Simulation summary

| compound | symmetry | case | method | remark | result |
|---|---|---|---|---|---|
| In2Hf2O7 | C2/m | - | DFT-PBEsol | - | static relative permittivity 11.5 |
| CdZn2SSe2 | Cm | ε_[100] = +1%, uniaxial | DFT-PBE | - | maximum first-shell bond length around cadmium 2.677 Å; mean transverse normal strain -0.267 % |
| MgHfTiO5 | Amm2 | (100) plane strained biaxially by -2% | DFT-PBEsol | - | lattice constant a 10.34 Å; unit-cell edge length b 3.779 Å; c-axis length 9.796 Å; density 5.738 g/cm3; ⟨d_NN⟩ 1.930 Å; shortest bond length from Ti to its first coordination sphere 1.788 Å |
| ordered GeZr0.5Ti0.5O3 | Fm-3m | - | DFT-PBE | - | electron effective mass 0.28 m₀ |
| HfZrTaS6 | - | two-dimensional crystal, in-plane strain: +1.5%, biaxial | DFT-PBE | - | ⟨d_NN⟩ 2.518 Å; thickness between the outermost atoms 2.953 Å; shortest bond length from S to its first coordination sphere 2.474 Å; maximum first-shell bond length around sulfur 2.599 Å |
| wurtzite MgS | P63mc | - | DFT (r2SCAN) | - | directional harmonic mean hole mass ⟨1/m_h*⟩⁻¹ 0.750 m₀ |
| TiSiO4 | P-3m1 | - | MACE-MPA-0 (machine-learned potential) | - | lowest zone-center optical phonon frequency (negative if imaginary) -189.2 1/cm |
| ordered Ga0.75Al0.25 | I4/mmm | under an applied pressure of 8 GPa | DFT-PBE | - | lattice constant a 4.061 Å; c-axis length 7.949 Å; density 5.984 g/cm3; ⟨d_NN⟩ 2.841 Å |
| Li2MgNiF7 | Imma | - | PBE+U | - | E_f -2.85 eV per atom |
| tetragonal BaTiO3 | P4mm | +1% biaxial strain in the (001) plane | DFT-PBEsol | - | strain component in the direction normal to (001) -1.222 % |
| NbAl5 | P6_322 | - | DFT-PBE | - | calculated band-gap energy 0.00 eV |
| CoPtSi2 | P4/mmm | - | DFT-PBEsol | - | V/N 12.3 Å³ per atom |
| WSiC2 | P3m1 | - | PET-OMat-S (machine-learned potential) | - | lowest zone-center optical phonon frequency (negative if imaginary) 32.21 1/cm |
| ordered Sn0.5Ge0.5Bi2Te4 | - | two-dimensional crystal, +3% in-plane uniaxial strain perpendicular to the shortest lattice vector, other dimensions fixed | DFT-PBE | - | conduction band minimum below the vacuum level 4.56 eV |
| Heusler MnFe2Al | Fm-3m | +0.8% uniaxial strain along [110] | DFT-PBEsol | not the ground state | Fermi velocity averaged over the Fermi surface 1.192 10⁵ m/s; maximum local spin moment 2.205 μB; total energy per atom referenced to zero strain 0.779 meV per atom; tension-positive uniaxial stress 2.880 GPa |
| InNaO | P4/mmm | +2% biaxial strain in the (001) plane | rev-vdW-DF2 | - | V/N 17.9 Å³ per atom |